First-principles data

RPBE//r2SCAN+rVV10 predicts that the reaction Zn(C2H5)2(g) → ZnC2H5* + C2H5* (dissociative adsorption; ZnC2H5 goes to the N atom and C2H5 to the Ga atom) at two bonded surface atoms (bare Ga and bare N) on bare GaN (11-20) surface (1.14 nm² supercell) (remark: not checked against measurements) has an adsorption energy before reaction (negative if bound) of 0.17 eV and a reaction energy (from the separated reactants to the product) of -0.72 eV.
PBE0-D3(BJ)//ωB97X-D3(BJ) gives the gas-phase dissociative electron attachment e⁻ + Nb(tBu)F4 → NbF4 + tBu⁻ (remark: not checked against measurements) a thermochemical threshold energy at 0 K of 2.13 eV.
r2SCAN with semicore states gives a Ga atom (bonded to 4 O at 1.83 to 1.88 Å) (the lower in coupling of 2 such) in amorphous Ga-Zn-O with Ga:Zn = 2:1 (undefected host, quenched structure no. 8) (remark: such values missed their lab check; a learned potential made the glass) a quadrupole coupling C_Q of ⁷¹Ga of 10.8 MHz.
PBEsol on HSE06 geometries predicts that N replacing O adjacent to N replacing O (N_O–N_O) in quartz-type GeO2 (charge +1, spin 1/2, about C1 symmetry, nucleus: Ge with 3 O at 1.71 to 1.74 Å and 1 N at 1.92 Å, 2.72 Å from the atom with the most spin) has a quadrupole coupling eQVzz/h of ⁷³Ge of -33.5 MHz and a net spin on the atom (in its Voronoi cell) of 0.004 electrons.
r2SCAN ΔSCF on r2SCAN+rVV10 geometries predicts that an N atom (in C9H17HfN2; bonded to 2 C and Hf, and to Ti of the surface; one of 2 alike) of the adsorbed product of the step HfCp(NMe2)3 → Hf(C5H5)(NMe2)2* + NMe2* on bare, unpassivated (100) TiN (surface coverage 0.86 nm⁻²) (remark: not checked against measurements; the program warned about the relaxation's electronic state; the product may have lower forms) has an initial-state part of the N 1s shift (relative to N bonded to 2 C and Hf in gaseous HfCp(NMe2)3, a mean over 3 such atoms, after adding the adsorbate-free surface's work function) of 1.04 eV.
HSE06 predicts that Au at a substitutional site adjacent to an interstitial Mn atom (Au_Si–Mn_i) in Si (charge 0, spin 2, about Cs symmetry, nucleus: Si with 3 Si at 2.33 to 2.38 Å, 1 Au at 2.47 Å and 1 Mn at 2.73 Å, 2.73 Å from the atom with the most spin, mean of 2 alike) (remark: sensitive to the k-mesh; the isotropic part lacks core polarization) has a principal ²⁹Si hyperfine value (smallest in size) of 13.7 MHz, a principal ²⁹Si hyperfine value (middle in size) of 16.2 MHz and a principal ²⁹Si hyperfine value (largest in size) of 29.1 MHz.
transition-state theory with Eckart tunneling on PW6B95-D3(BJ)//ωB97X-D3(BJ) predicts that the gas-phase silylation SiH(N(CH3)2)3 + Si2H6 → CH3N(CH3)SiH(SiH3)N(CH3)CH3 + SiH3N(CH3)2 (remark: not checked against measurements) has a log10 of the rate constant in cm³ molecule⁻¹ s⁻¹ (100 °C, high-pressure limit) of -38.2, a log10 of the rate constant in cm³ molecule⁻¹ s⁻¹ (200 °C, high-pressure limit) of -33.5, a log10 of the rate constant in cm³ molecule⁻¹ s⁻¹ (300 °C, high-pressure limit) of -30.5 and a log10 of the rate constant in cm³ molecule⁻¹ s⁻¹ (400 °C, high-pressure limit) of -28.3.
HSE06 gives an O vacancy with 2 N in place of 2 O beside it near the interface of Al2SiO5 on GaN(0001) (0.8 Å into the amorphous Al2SiO5 from interface 1, the Ga face, (0001), of GaN against Al2SiO5) (remark: one site in one model; involves a charge at which two N have bonded as N2 or its anion; the defect moves or rebonds away from this site; includes a wider rearrangement of the stack; an unsure charge correction; this method missed its lab check) a transition level above valence band of GaN (+4/+3) of 0.93 eV.
r2SCAN ΔSCF on r2SCAN+rVV10 geometries predicts that a surface Si atom (bonded to 3 O, and to O of the adsorbate; 0.1 Å below the adsorbate-free surface's top heavy atom; one of 2 alike) beside reacted O3 (split into OH (with H from the slab, on Si) and HO2 (with H from the slab, on Si)) on α-cristobalite SiO2(101) with 4.9 Si-H per nm² (coverage 0.61 per nm²) (remark: its lab check passed, but had no case like this; other products may be lower) has a core-level Si 2p3/2 binding energy (from the vacuum level of the adsorbate-free surface, calibrated to one measured line) of 108.28 eV, a core-level Si 2p3/2 binding-energy shift (relative to the substrate's own line) of -0.09 eV, an initial-state part of the Si 2p3/2 shift (relative to the substrate's own line) of -0.16 eV and a final-state (screening) part of the Si 2p3/2 shift (relative to the substrate's own line) of 0.07 eV.
DD-PBE0 predicts that one added water molecule (whole or as two hydroxyls) in amorphous Ga2O3 (remark: a learned potential made the glass; not checked against measurements, and a related check on crystals missed) has a standard deviation over sites beside voids of the energy as two hydroxyls less that as the whole molecule of 0.33 eV.
TASK on r2SCAN geometries predicts that As-doped GaN (P63mc, 6.25% of N sites substituted, 2.7×10²¹ cm⁻³) (without spin-orbit coupling, periodic arrangement of neutral dopant atoms, undoped bulk r2SCAN cell dimensions) (remark: not checked against measurements; the valence band edge is ill-defined) has a computed mean energy of the As p level in the gap (above the valence band edge) of 0.53 eV, a computed bottom of the As p level in the gap (above the valence band edge) of -0.11 eV, a computed top of the As p level in the gap (above the valence band edge) of 1.23 eV, a filling of the As p level in the gap of 100 % and a share on As of the As p level in the gap of 29 %.
PBEsol on r2SCAN geometries gives Ni dissolved interstitially in a-SiCN:H with 21% H (charge state +3, EF at midgap, averaged over the lowest-energy site of each cell) (remark: not checked against measurements; the glass is a bond-switching model; the guest binds to a flaw of the glass in some cells; the glass settled further in some cells; charge or spin leaves the guest in some cells) a solution energy (against bulk Ni) of 3.62 eV and a solution energy (against a free Ni atom) of -1.84 eV.